{"formula": "Zr2GaC", "sg": "R3m", "case": "(11-20) surface, 6.6 Å film", "xc": "HSE", "work function [eV]": 2.61}
{"formula": "PtCu₆(101̄1) surface", "sg": "R3̄m, rhombohedral", "case": "10.4-Å-thick slab", "xc": "MS-PBEl", "work function [eV]": 4.25}
{"formula": "LaPt2Zn2", "sg": "I4/mmm", "case": "(100) surface, 8.0 Å film", "xc": "GGA-PBEsol", "work function [eV]": 3.83}
{"formula": "V₅MnFe₄(110) surface", "sg": "P4/mmm, tetragonal", "case": "8.0-Å-thick slab", "xc": "GGA-PBEsol", "work function [eV]": 4.65}
{"formula": "MgTiAuAg(110) surface", "sg": "F4̄3m, cubic", "case": "6.8-Å-thick slab", "xc": "r2SCAN+rVV10", "work function [eV]": 4.15}
{"formula": "Zr₃Se", "case": "thin (110)-oriented layer, roughly 8 Å in thickness, outermost Zr sites occupied by Hf", "xc": "HSE", "work function [eV]": 3.30}
{"formula": "Ti₂Nb₅Mo(100) surface", "sg": "I4/mmm, tetragonal", "case": "4.6-Å-thick slab", "xc": "HSE", "work function [eV]": 4.34}
{"formula": "LaZn₂In", "case": "thin (001)-oriented layer, thickness ≈ 8 Å, indices referred to the ordered cell, Sn substituted for the outermost In", "xc": "r²SCAN", "work function [eV]": 3.19}
{"formula": "Hf₂Zr₂S₅Te₃", "case": "arsenic substituting for sulfur (As_S) (site 3 of 5) in a sheet, on 1 of 15 sublattice sites", "xc": "r²SCAN", "work function [eV]": 5.59}
{"formula": "CrMnSe4", "sg": "P2/m", "case": "sheet, 2 layers", "xc": "rVV10", "work function [eV]": 5.62}
{"formula": "ZrMoGe(010) surface", "sg": "Pnma, orthorhombic", "case": "5.3-Å-thick slab", "xc": "HSE", "work function [eV]": 3.98}
{"formula": "IrCo", "sg": "P-6m2", "case": "(11-20) surface, 6.6 Å film", "xc": "LDA", "work function [eV]": 5.07}